compound  case  method  remark  total energy relative to the ferroelectric orthorhombic phase (Pca21) [meV per formula unit]
manganese-doped tetragonal ZrO₂ (space group P42/nmc) with Mn on 9.38% of its cation sites and compensating vacancies on 4.69% of its O sites  fully relaxed, single Zr₂₉Mn₃O₆₁ SQS  DFT-r2SCAN  the same calculation in r2SCAN+rVV10 missed its lab check; a more distorted form of the stress-free polar phase is lower; an electronic state is unsure  -30.5
antipolar orthorhombic (Pbca) HfO₂ with Y on 6.25% of cation sites, compensating vacancies on 1.56% and uncompensated vacancies on 1.56% of O sites  fully relaxed, single Hf₃₀Y₂O₆₂ SQS  DFT-r2SCAN  not checked against measurements  -7.5
Hf₀.₅Zr₀.₅O₂ + 18.8 at.% Ge (cation basis), orthorhombic Pbca, antipolar  fully relaxed, single Hf₁₃Zr₁₃Ge₆O₆₄ SQS  DFT (LDA)  not checked against measurements; the polar phase is strongly distorted  51.2
antipolar Pbca phase of Hf₀.₅Zr₀.₅O₂ with 6.25% of the cations replaced by Y, another 3.12% by Ti and 1.56% of the O atoms removed for charge compensation  fully relaxed, single Zr₁₅Hf₁₄Y₂TiO₆₃ SQS  DFT-r2SCAN  not checked against measurements  -7.9
monoclinic P21/c ZrO₂ with 3.12% cation-site Co doping and 1.56% of O sites vacant for charge compensation  fully relaxed, single Zr₃₁CoO₆₃ SQS  DFT (LDA)  not checked against measurements  -41.2
tetragonal (P42/nmc) HfO2 with Si on 6.25% of the cation sites, with the dopants filling adjacent cation planes in turn, normal to the polar phase's c axis  stress-free, Hf30Si2O64 cell  HSE06 on r2SCAN+rVV10 geometries  the same calculation in r2SCAN+rVV10 missed its lab check; the tetragonal cell is distorted, and is tetragonal only on average  -13.9
tetragonal (P42/nmc) HfO2 with In on 6.25% of the cation sites and Nb on 6.25% of the cation sites  stress-free, one quasi-random Hf28In2Nb2O64 cell  DFT-r2SCAN  the same calculation in r2SCAN+rVV10 missed its lab check; the tetragonal cell is distorted, and is tetragonal only on average  62.6
antipolar orthorhombic Pbca Hf₀.₅Zr₀.₅O₂ with a lead cation fraction of 9.38% and a compensating oxygen-vacancy concentration of 4.69% of O sites  fully relaxed, single Zr₁₅Hf₁₄Pb₃O₆₁ SQS  DFT (LDA)  not checked against measurements  -11.9
tetragonal P42/nmc Hf₀.₅Zr₀.₅O₂ with Y and Nb substituting 12.5% and 12.5% of the cations, respectively  fully relaxed, single Hf₁₂Zr₁₂Y₄Nb₄O₆₄ SQS  DFT-PBEsol  the same calculation in r2SCAN+rVV10 missed its lab check  -4.5
antipolar orthorhombic (Pbca) ZrO2 with Ge on 12.5% of the cation sites, with the dopants filling adjacent cation planes in turn, normal to the polar phase's a axis  variable-cell relaxation to zero stress, Zr₂₈Ge₄O₆₄ supercell  r2SCAN+rVV10  not checked against measurements  31.3
P21/c-phase HfO₂ with 6.25% of the cation sites taken by Y and 3.12% of the anion sites taken by F  fully relaxed, single Hf₃₀Y₂O₆₂F₂ SQS  DFT-PBEsol  not checked against measurements  -52.6
antipolar Pbca phase of ZrO₂ with 6.25% of the cations replaced by La, another 6.25% by Y and 3.12% of the O atoms removed for charge compensation  fully relaxed, single Zr₂₈La₂Y₂O₆₂ SQS  DFT-PBEsol  not checked against measurements; the polar phase is strongly distorted  2.3
tetragonal P42/nmc HfO₂ with Sc and Ta substituting 6.25% and 6.25% of the cations, respectively  fully relaxed, single Hf₂₈Sc₂Ta₂O₆₄ SQS  DFT (LDA)  the same calculation in r2SCAN+rVV10 missed its lab check  67.6
antipolar orthorhombic (Pbca) ZrO2 with Ce on 6.25% of the cation sites, with the dopants filling adjacent cation planes in turn, normal to the polar phase's c axis  variable-cell relaxation to zero stress, Zr₃₀Ce₂O₆₄ supercell  r2SCAN+rVV10  not checked against measurements  -11.1
boron-doped tetragonal Hf₀.₅Zr₀.₅O₂ (space group P42/nmc) with B on 12.5% of its cation sites and compensating vacancies on 3.12% of its O sites  fully relaxed, single Hf₁₄Zr₁₄B₄O₆₂ SQS  HSE06 on r2SCAN+rVV10 geometries  the same calculation in r2SCAN+rVV10 missed its lab check; the tetragonal cell is distorted, and is tetragonal only on average  90.5
P21/c-phase HfO₂ with 3.12% of the cation sites taken by Y and 1.56% of the anion sites taken by F  fully relaxed, single Hf₃₁YO₆₃F SQS  DFT-r2SCAN  not checked against measurements  -58.0
ytterbium-doped tetragonal HfO₂ (space group P42/nmc) with Yb on 12.5% of its cation sites and compensating vacancies on 3.12% of its O sites  fully relaxed, single Hf₂₈Yb₄O₆₂ SQS  DFT-PBEsol  the same calculation in r2SCAN+rVV10 missed its lab check; the tetragonal cell is distorted, and is tetragonal only on average  -8.8
La-Ta co-doped m-Hf₀.₅Zr₀.₅O₂ (P21/c), 3.12 cat% La and 3.12 cat% Ta  fully relaxed, single Hf₁₅Zr₁₅LaTaO₆₄ SQS  DFT-PBEsol  not checked against measurements  -46.9
tetragonal (P42/nmc) Hf0.5Zr0.5O2 with Sn on 6.25% of the cation sites  stress-free, one quasi-random Hf15Zr15Sn2O64 cell  DFT-PBEsol  the same calculation in r2SCAN+rVV10 missed its lab check  46.5
ZrO₂ + 12.5 at.% Sn (cation basis), orthorhombic Pbca, antipolar  fully relaxed, single Zr₂₈Sn₄O₆₄ SQS  r2SCAN+rVV10  not checked against measurements  -10.4
monoclinic P21/c Hf₀.₅Zr₀.₅O₂ with 12.5% cation-site Bi doping and 3.12% of O sites vacant for charge compensation  fully relaxed, single Hf₁₄Zr₁₄Bi₄O₆₂ SQS  HSE06 on r2SCAN+rVV10 geometries  not checked against measurements  -39.5
lutetium and niobium co-doped o-Hf₀.₅Zr₀.₅O₂ (Pbcn), dopant contents 12.5% Lu and 12.5% Nb of cation sites  fully relaxed, single Hf₁₂Zr₁₂Lu₄Nb₄O₆₄ SQS  HSE06 on r2SCAN+rVV10 geometries  not checked against measurements  -4.5
monoclinic P21/c Hf₀.₅Zr₀.₅O₂ with 18.8% cation-site In doping and 4.69% of O sites vacant for charge compensation  fully relaxed, single Hf₁₃Zr₁₃In₆O₆₁ SQS  r2SCAN+rVV10  not checked against measurements; the polar phase is strongly distorted; a more distorted form of the stress-free polar phase is lower  -38.3
antipolar Pbca phase of HfO₂ with 6.25% of the cations replaced by Al, another 3.12% by Si and 1.56% of the O atoms removed for charge compensation  fully relaxed, single Hf₂₉Al₂SiO₆₃ SQS  DFT (LDA)  not checked against measurements  8.5